{"compound": "SrW2Se6", "space_group": "C2/m, monoclinic", "method": "DFT (LDA)", "calculated direct gap Eg,dir [eV]": 0.443}
{"compound": "Ba2OHI", "space_group": "P-1, triclinic", "system": "P-1 site ordering, fraction of unlike pairs = 57%", "method": "DFT-PBEsol", "remark": "doubtful: it relaxed to a cell whose proportions differ from the given one's by over 8%", "atomic volume [Å³ per atom]": 28}
{"compound": "SrSnTi2O6", "space_group": "R3, rhombohedral", "method": "MACE-MPA-0 (machine-learned potential)", "remark": "doubtful: it relaxed to a cell whose proportions differ from the given one's by over 8%", "formation energy [eV atom⁻¹]": -2.8}
{"compound": "Co2TiSi2", "space_group": "I4/mmm, tetragonal", "method": "PBEsol+DMFT", "largest long-lived d-shell local moment in the paramagnetic state [μ_B]": 0.156, "max. instantaneous d moment [μ_B]": 1.625, "mass enhancement factor": 1.261}
{"compound": "BaB2HfO6", "space_group": "R-3, rhombohedral", "method": "DFT-HSE06", "formation energy [eV atom⁻¹]": -3.2}
{"compound": "Ta5Pd2", "space_group": "I4/mmm, tetragonal", "method": "PET-MAD-S 1.6 (machine-learned potential)", "lowest ω_opt(Γ) (< 0 if imaginary) [cm⁻¹]": 65.38}
{"compound": "Ca3Cd2As4", "space_group": "C2/m", "method": "PET-OMat-S (machine-learned potential)", "remark": "without LO-TO splitting", "highest Γ-point phonon frequency [cm⁻¹]": 205}
{"compound": "α-CV2", "system": "at 10 GPa", "method": "DFT-HSE06", "calculated Eg [eV]": 0.0, "observed": "VC0.5 (alloy, orthorhombic, Pbcn) at ambient pressure: band gap 0 eV (a metal, no gap)"}
{"compound": "Fe6Co2PtNi", "space_group": "P4mm, tetragonal", "method": "DFT-PBEsol", "lattice constant a [angstrom]": 2.744, "c-axis length [angstrom]": 15.33, "mass density [g/cm^3]": 10.16, "average nearest-neighbor distance [angstrom]": 2.449}
{"compound": "Pb2CdSnTe4", "space_group": "R3m", "system": "at 1.5 GPa", "method": "DFT-r2SCAN", "calculated direct gap Eg,dir [eV]": 0.806}
{"compound": "MnP2Se2", "space_group": "P-3m1", "method": "rMS-RPBEl", "remark": "doubtful", "spin polarization near EF [%]": -29.83}
{"compound": "C5FeO5", "space_group": "C2/c", "system": "at 4 GPa", "method": "DFT (LDA)", "effective mass of electrons [m_0]": 4.32}
{"compound": "Ta2TiSiC4", "space_group": "P3m1, trigonal", "system": "+2% biaxial (10-10) strain at constant perpendicular cell length", "method": "DFT-r2SCAN", "near-Fermi-level density of states (DOS, window half-width ≈ 0.2 eV) [states/eV per atom]": 0.474, "strain energy [meV atom⁻¹]": 14.11, "mean biaxial stress (tension positive) [GPa]": 8.412}
{"compound": "Cr2Ni2AgAu3", "space_group": "Fmmm", "method": "DFT (LDA)", "remark": "doubtful: it includes the strain energy of another functional's geometry", "formation energy [eV atom⁻¹]": 0.3}
{"compound": "CuFeBr2I2", "space_group": "P1, triclinic", "system": "+2% isotropic strain within the (001) plane", "method": "mTASK", "magnetic moment [μB/atom]": 0.0}
{"compound": "Ba2PdS", "space_group": "R-3m, rhombohedral", "method": "DFT-PBEsol", "elastic constant C33 [GPa]": 61.78, "elastic constant C44 [GPa]": 26.35, "polycrystalline Poisson's ratio ν (Hill average)": 0.286, "longitudinal wave speed cL in a polycrystal [km s⁻¹]": 3.510, "transverse wave speed cT in a polycrystalline solid [km s⁻¹]": 1.922, "Debye characteristic temperature from elastic data [K]": 199.6}
{"compound": "Hf3S5Te", "space_group": "P3m1, trigonal", "system": "+4.5% [11-20]/[0001] shear strain", "method": "r²SCAN+D3(BJ)", "average nearest-neighbor distance [angstrom]": 2.569, "smallest first-neighbour distance of hafnium [angstrom]": 2.504, "longest center-to-vertex distance in the Hf coordination polyhedron [angstrom]": 2.551}
{"compound": "Sr2ZrO2Se2", "space_group": "I4/mmm, tetragonal", "method": "DFT (LDA)", "GH [GPa]": 54.20, "Hill-averaged Young's modulus [GPa]": 134.7, "elastic constant C11 [GPa]": 216.4, "elastic constant C12 [GPa]": 84.18, "elastic constant C13 [GPa]": 28.47}
{"compound": "C4MnNS5", "space_group": "C2/c, monoclinic", "system": "at 4 GPa", "method": "HSE12s", "calculated Eg [eV]": 1.5}
{"compound": "In5AlP5Sb", "space_group": "P3m1, trigonal", "system": "uniaxial ε_[1-100] = +2%, ε⊥ = 0", "method": "DFT-r2SCAN", "average nearest-neighbor distance [angstrom]": 2.542, "smallest first-neighbour distance of phosphorus [angstrom]": 2.363, "longest center-to-vertex distance in the P coordination polyhedron [angstrom]": 2.595}
{"compound": "Mn5Co6In", "space_group": "Cmmm, orthorhombic", "method": "DFT-PBEsol", "mass density [g/cm^3]": 8.856, "average nearest-neighbor distance [angstrom]": 2.408, "lattice constant a [angstrom]": 4.015, "b-axis length [angstrom]": 12.06, "c-axis length [angstrom]": 5.753, "average In-site bond length (8 nearest neighbors) [angstrom]": 2.559}
{"compound": "Co3Ga2B2", "space_group": "Cmmm, orthorhombic", "method": "DFT-r2SCAN", "lowest ω_opt(Γ) (< 0 if imaginary) [cm⁻¹]": 80.23}
{"compound": "Au2Pd2SnBi", "space_group": "Cmcm, orthorhombic", "method": "DFT-PBEsol", "calculated Eg [eV]": 0.0}
{"compound": "C10H4F2O2Te", "space_group": "Pnma, orthorhombic", "method": "PBEsol+D3(BJ)", "remark": "doubtful: it includes the strain energy of another functional's geometry", "formation energy [eV atom⁻¹]": -0.2}
{"compound": "BaCoS2O8", "space_group": "R-3, rhombohedral", "method": "MACE-MPA-0 (machine-learned potential)", "lowest ω_opt(Γ) (< 0 if imaginary) [cm⁻¹]": 76.88}
{"compound": "Sn2H6Cl5SeTa", "space_group": "Cmc2_1, orthorhombic", "method": "r²SCAN+D3(BJ)+SOC", "calculated direct gap Eg,dir [eV]": 2.645}
{"compound": "Si3CS8", "space_group": "C2, monoclinic", "method": "DFT-r2SCAN", "calculated direct gap Eg,dir [eV]": 2.646}
{"compound": "Y3NiAg2", "space_group": "P4/mmm, tetragonal", "method": "r²SCAN+rVV10", "remark": "doubtful: it includes the strain energy of another functional's geometry", "formation energy [eV atom⁻¹]": -0.3}
{"compound": "CaAg6Pb2", "space_group": "P4/mmm, tetragonal", "method": "HSEsol+SOC", "remark": "doubtful: the k-mesh, or the interpolation on it, may be too coarse", "near-Fermi-level density of states (DOS, window half-width ≈ 0.2 eV) [states/eV per atom]": 0.317}
{"compound": "C10H24As2O4", "space_group": "C2/m", "method": "r²SCAN+D3(BJ)", "remark": "doubtful", "direction-averaged hole mass mh (harmonic mean) [m_0]": 1.630}
{"compound": "ZrNi2As2", "space_group": "I4/mmm, tetragonal", "method": "PET-OMat-S (machine-learned potential)", "B0 [GPa]": 141}
{"compound": "C10H8Cl2CuI2N2", "space_group": "P-1", "method": "DFT-r2SCAN", "direction-averaged hole mass mh (harmonic mean) [m_0]": 1.934, "largest on-site spin moment [μ_B]": 0.597}